DFT results

Formula  Symmetry  System  Theory  Remark  Ionization potential [eV]
(001) scheelite-type RbO4I surface  -  slab thickness = 9.7 Å  SCAN  -  8.1
(110) MgHgTe2 surface  I-42d, no. 122  slab thickness = 9.1 Å  HISS  -  6.1
(110) Cs2LuAgF6 surface  Fm-3m, no. 225  slab thickness = 9.7 Å  GGA-PBEsol  -  5.8
(001) Zn2ZrF8 surface  C2/m, no. 12  slab thickness = 4.3 Å  WC  -  8.1
CdAt2  P-3m1, no. 164  sheet, 1-layer-thick film  rev-vdW-DF2  -  5.9
(001) AlSiP3 surface  Pnma, no. 62  slab thickness = 6.1 Å  GGA-PBEsol  -  5.2
SbTeCl  P3m1, no. 156  sheet, 1-layer-thick film  PBEsol+D3(BJ)  doubtful  6.5
Tl2O2ClBr  Pmm2  sheet, 2 layers  PBEsol+D3  doubtful  7.2